## ordered PbSnS0.5Se1.5 (R-3m), neutral vacancy on the Sn sublattice, 32-atom cell
HSE06 hybrid DFT results
computed gap between filled and empty levels: 0.135 eV

## scandium(III) sulfide (Fddd), Ga-for-Sc substitution (site 2 of 2), 1 in 16
TASK results
computed widest gap near the Fermi level: 1.789 eV
computed gap between filled and empty levels: 1.789 eV
experimental value: undoped Sc2S3 (Fddd): band gap 2.78 eV

## L12 Pt3In(311) surface (Pm-3m), 7.2 Å film
SG4 results
density of states within about 0.2 eV of the Fermi level: 0.852 states/eV per atom

## Sr2MgAu3Al4 (C222), Tl substituting for Al (site 1 of 3), 1 in 12
WC results
density of states within about 0.4 eV of the Fermi level: 0.484 states/eV per atom